Relaxed structures from a DFT study of these cases:
- tris(methylcyclopentadienyl)yttrium adsorbed on a full inhibitor layer of aniline (bound by aniline → C6H6N* + ½ H2; 4.5 per nm²) on bare TiN(100)
- the reaction Y(MeCp)3 → C18H20Y* + H* (by C-H scission, on the surface's metal atoms; Y(MeCp)3 = tris(methylcyclopentadienyl)yttrium) at a full inhibitor layer of aniline (bound by aniline → C6H6N* + ½ H2; 4.5 per nm²) on bare TiN(100)
- the reaction Y(MeCp)3 → Y(MeCp)2* + MeCp* (Y(MeCp)3 = tris(methylcyclopentadienyl)yttrium) at a full inhibitor layer of aniline (bound by aniline → C6H6N* + ½ H2; 4.5 per nm²) on bare TiN(100)
- the reaction [C6H5N]H* + Y(MeCp)3 → [C6H5N]Y(MeCp)2* + MeCpH (Y(MeCp)3 = tris(methylcyclopentadienyl)yttrium) at a full inhibitor layer of aniline (bound by aniline → C6H6N* + ½ H2; 4.5 per nm²) on bare TiN(100)
- tris(methylcyclopentadienyl)yttrium adsorbed on a full inhibitor layer of aniline (bound by aniline → C6H6N* + ½ H2; 4.5 per nm²), less one molecule per cell, on bare TiN(100)
- the reaction [C6H5N]H* + Y(MeCp)3 → [C6H5N]Y(MeCp)2* + MeCpH (Y(MeCp)3 = tris(methylcyclopentadienyl)yttrium) at a full inhibitor layer of aniline (bound by aniline → C6H6N* + ½ H2; 4.5 per nm²), less one molecule per cell, on bare TiN(100)
- the reaction Y(MeCp)3 → Y(MeCp)2* + MeCp* (Y(MeCp)3 = tris(methylcyclopentadienyl)yttrium) at a full inhibitor layer of aniline (bound by aniline → C6H6N* + ½ H2; 4.5 per nm²), less one molecule per cell, on bare TiN(100)
- the reaction Y(MeCp)3 → C18H20Y* + H* (by C-H scission, on the surface's metal atoms; Y(MeCp)3 = tris(methylcyclopentadienyl)yttrium) at a full inhibitor layer of aniline (bound by aniline → C6H6N* + ½ H2; 4.5 per nm²), less one molecule per cell, on bare TiN(100)

They can include metastable forms and reference structures, such as a clean host or a free molecule. Learned potentials proposed many of the starting structures, and made any amorphous part.

A slab (C60H63N87Ti80Y), relaxed in r2SCAN+rVV10 with the first 80 atoms held:
291
Lattice="13.3585 0 0 0 13.3585 0 0 0 32.5" pbc="T T F"
N 0 0 6
N 6.679 0 6
Ti 4.676 0.668 6
Ti 11.355 0.668 6
N 2.672 1.336 6
N 9.351 1.336 6
Ti 0.668 2.004 6
Ti 7.347 2.004 6
N 5.343 2.672 6
N 12.023 2.672 6
Ti 3.34 3.34 6
Ti 10.019 3.34 6
N 1.336 4.008 6
N 8.015 4.008 6
Ti 6.011 4.676 6
Ti 12.691 4.676 6
N 4.008 5.343 6
N 10.687 5.343 6
Ti 2.004 6.011 6
Ti 8.683 6.011 6
N 0 6.679 6
N 6.679 6.679 6
Ti 4.676 7.347 6
Ti 11.355 7.347 6
N 2.672 8.015 6
N 9.351 8.015 6
Ti 0.668 8.683 6
Ti 7.347 8.683 6
N 5.343 9.351 6
N 12.023 9.351 6
Ti 3.34 10.019 6
Ti 10.019 10.019 6
N 1.336 10.687 6
N 8.015 10.687 6
Ti 6.011 11.355 6
Ti 12.691 11.355 6
N 4.008 12.023 6
N 10.687 12.023 6
Ti 2.004 12.691 6
Ti 8.683 12.691 6
Ti 0 0 8.112
Ti 6.679 0 8.112
N 4.676 0.668 8.112
N 11.355 0.668 8.112
Ti 2.672 1.336 8.112
Ti 9.351 1.336 8.112
N 0.668 2.004 8.112
N 7.347 2.004 8.112
Ti 5.343 2.672 8.112
Ti 12.023 2.672 8.112
N 3.34 3.34 8.112
N 10.019 3.34 8.112
Ti 1.336 4.008 8.112
Ti 8.015 4.008 8.112
N 6.011 4.676 8.112
N 12.691 4.676 8.112
Ti 4.008 5.343 8.112
Ti 10.687 5.343 8.112
N 2.004 6.011 8.112
N 8.683 6.011 8.112
Ti 0 6.679 8.112
Ti 6.679 6.679 8.112
N 4.676 7.347 8.112
N 11.355 7.347 8.112
Ti 2.672 8.015 8.112
Ti 9.351 8.015 8.112
N 0.668 8.683 8.112
N 7.347 8.683 8.112
Ti 5.343 9.351 8.112
Ti 12.023 9.351 8.112
N 3.34 10.019 8.112
N 10.019 10.019 8.112
Ti 1.336 10.687 8.112
Ti 8.015 10.687 8.112
N 6.011 11.355 8.112
N 12.691 11.355 8.112
Ti 4.008 12.023 8.112
Ti 10.687 12.023 8.112
N 2.004 12.691 8.112
N 8.683 12.691 8.112
N 0.001 0.005 10.245
Ti 11.344 0.621 10.229
Ti 4.678 0.658 10.226
N 9.357 1.33 10.238
Ti 0.687 2.021 10.21
Ti 7.352 1.983 10.23
N 5.344 2.675 10.242
N 12.016 2.674 10.238
Ti 3.32 3.353 10.23
Ti 9.985 3.357 10.227
N 1.336 4.011 10.241
Ti 6.06 4.682 10.232
Ti 12.722 4.706 10.214
N 4.014 5.339 10.239
N 10.68 5.347 10.245
Ti 1.972 6.009 10.209
Ti 8.64 6.006 10.233
Ti 4.709 7.321 10.219
Ti 11.362 7.341 10.225
N 2.681 8.013 10.228
Ti 0.665 8.682 10.216
Ti 7.353 8.666 10.237
N 5.34 9.358 10.239
N 12.014 9.354 10.239
Ti 3.309 10.04 10.222
Ti 10.012 10.069 10.246
N 8.013 10.678 10.24
Ti 12.704 11.35 10.239
Ti 6.044 11.381 10.238
N 4.01 12.024 10.246
Ti 1.991 12.682 10.233
Ti 8.685 12.676 10.247
N 6.683 0.002 10.264
N 2.677 1.335 10.252
N 8.017 3.998 10.267
N 6.68 6.678 10.263
N 13.354 6.691 10.253
N 9.356 8.018 10.259
N 1.331 10.686 10.258
N 10.691 12.02 10.264
Ti 0.004 0.001 12.245
Ti 9.365 1.319 12.23
Ti 5.351 2.661 12.223
Ti 12.032 2.674 12.204
Ti 10.682 5.353 12.231
Ti 2.668 8.02 12.2
Ti 5.348 9.349 12.217
Ti 12.03 9.353 12.229
Ti 3.993 12.037 12.243
N 4.655 0.674 12.333
Ti 2.665 1.368 12.3
N 0.657 1.993 12.262
N 7.358 1.988 12.298
N 3.351 3.353 12.327
N 6.005 4.648 12.342
N 12.669 4.701 12.323
Ti 4.014 5.325 12.26
N 2.023 6.027 12.3
N 4.666 7.369 12.305
N 11.332 7.353 12.342
Ti 9.335 8.017 12.263
N 0.676 8.673 12.287
N 7.336 8.675 12.338
Ti 8.014 10.685 12.338
N 12.695 11.355 12.344
N 2.001 12.698 12.344
N 11.366 0.684 12.357
N 10.036 3.338 12.351
Ti 1.341 4.05 12.421
N 8.688 6.011 12.363
N 3.343 10.021 12.356
N 10.033 10.02 12.365
N 5.999 11.36 12.37
N 8.709 12.684 12.356
Ti 8.055 3.964 12.534
Ti 6.651 6.667 12.516
Ti 13.332 6.695 12.513
Ti 1.363 10.661 12.53
Ti 6.656 13.355 12.515
Ti 10.691 12.013 12.579
H 3.813 6.361 14.116
N 1.077 3.855 14.378
N 6.665 0.306 14.486
H 10.197 2.076 14.486
N 6.476 6.542 14.508
N 0.088 6.923 14.479
H 10.076 8.966 14.546
N 1.222 10.522 14.507
N 8.015 10.623 14.543
N 8.051 3.768 14.561
H 3.359 8.865 14.559
H 7.156 1.181 14.657
H 0.191 4.233 14.7
H 0.769 7.648 14.697
H 8.853 11.196 14.705
H 11.213 13.218 14.736
H 3.439 2.72 14.751
H 11.48 5.094 14.755
H 0.471 11.137 14.812
C 2.595 2.071 14.946
C 1.299 2.62 14.909
H 7.304 4.364 14.913
H 7.251 11.193 14.9
H 5.233 11.413 14.851
H 11.967 11.625 14.856
C 11.004 12.148 14.85
C 4.188 5.825 14.985
H 7.342 6.738 15.007
C 0.227 1.813 15.318
H 12.589 2.243 15.284
C 9.299 8.68 15.251
C 2.789 0.778 15.415
C 5.538 6.013 15.354
C 8.154 9.464 15.361
H 3.791 0.396 15.485
C 9.798 2.297 15.472
C 2.883 9.04 15.522
C 8.687 3.162 15.608
H 2.216 5.27 15.55
C 12.977 6.385 15.647
C 1.769 9.901 15.6
C 6.001 13.284 15.624
C 11.946 5.429 15.682
C 5.286 12.074 15.715
C 0.438 0.519 15.759
C 1.724 13.352 15.829
C 3.243 5.335 15.877
H 8.563 13.279 16.042
H 12.944 13.277 16.049
H 10.456 7.104 16.118
C 10.285 11.869 16.118
C 9.539 7.67 16.176
H 1.909 12.365 16.222
C 7.217 9.185 16.35
H 11.316 1.152 16.444
H 6.334 9.804 16.443
C 10.458 1.792 16.585
H 4.313 7.85 16.575
C 9.062 12.471 16.551
H 6.517 1.711 16.703
C 5.859 5.644 16.679
C 3.446 8.49 16.668
C 5.985 0.768 16.756
C 8.249 3.386 16.942
H 10.641 4.258 16.881
C 11.468 4.945 16.89
C 0.17 6.781 16.883
H 0.99 7.484 16.878
C 1.239 10.135 16.89
H 4.06 10.805 16.919
C 4.606 11.736 16.879
H 6.87 5.812 17.014
H 11.413 10.178 17.015
H 0.357 10.758 16.978
C 10.553 10.837 17.046
H 7.358 3.975 17.087
C 3.598 4.944 17.158
C 8.643 7.442 17.21
C 7.475 8.195 17.284
C 4.923 5.115 17.55
C 8.532 11.736 17.619
H 13.111 12.523 17.749
H 2.854 4.553 17.84
C 5.288 0.43 17.9
C 10.058 2.104 17.881
C 2.932 8.772 17.929
C 8.921 2.9 18.039
H 8.865 6.681 17.95
C 1.818 9.603 18.027
C 9.495 10.753 17.987
H 7.552 11.884 18.037
C 4.597 12.581 17.98
H 12.95 2.085 18.052
C 12.005 5.365 18.099
C 13.052 6.285 18.081
H 6.763 8.028 18.084
H 5.232 4.846 18.556
H 5.271 1.119 18.737
H 10.716 1.899 18.725
H 9.362 9.967 18.718
H 3.39 8.346 18.813
C 12.799 12.621 18.771
H 4.041 12.314 18.87
H 1.009 1.815 19.041
H 8.573 3.164 19.03
H 11.614 4.979 19.033
H 0.145 6.623 19.008
H 1.39 9.839 18.995
C 13.274 1.811 19.057
Y 10.178 12.879 19.278
H 12.363 10.516 19.359
C 12.77 0.474 19.505
C 12.431 11.561 19.628
H 7.388 1.324 19.684
H 12.953 2.602 19.739
H 6.982 12.065 19.97
C 7.963 0.665 20.317
C 7.748 12.641 20.462
H 10.226 2.816 20.704
C 12.356 0.149 20.817
C 12.151 12.112 20.896
C 9.026 1.05 21.185
C 8.698 12.143 21.379
C 9.529 2.436 21.46
H 8.705 3.15 21.522
H 12.237 0.862 21.621
H 8.783 11.121 21.719
H 11.839 11.561 21.771
C 9.455 13.242 21.846
H 10.057 2.463 22.415
H 10.232 13.204 22.594
